Calculations on the gas-phase dissociative electron attachment e⁻ + CuCl(py) → Cu(py) + Cl⁻ (py: pyridine) with r²SCAN-D4//ωB97X-D3(BJ) (remark: not checked against measurements) yield a thermochemical threshold energy at 0 K of 1.52 eV.
With B2GP-PLYP-D3(BJ)//ωB97X-D3(BJ), we obtain for the gas-phase dissociative ionization e⁻ + Zn(NH2)2 → Zn(NH2) + NH2⁺ + 2 e⁻ (remark: not checked against measurements) a thermochemical threshold energy at 0 K of 14.68 eV.
Calculations on the gas-phase dissociative ionization e⁻ + ZrCp(NH2) → ZrCp + NH2⁺ + 2 e⁻ with CCSD(T)//ωB97X-D3(BJ) (remark: not checked against measurements; a ground state's spin is unsure) yield a thermochemical threshold energy at 0 K of 15.63 eV.
With B2GP-PLYP-D3(BJ)//ωB97X-D3(BJ), we obtain for the gas-phase dissociative ionization e⁻ + Nb(vinyl)F4 → Nb(vinyl)F3 + F⁺ + 2 e⁻ (remark: not checked against measurements) a thermochemical threshold energy at 0 K of 22.73 eV.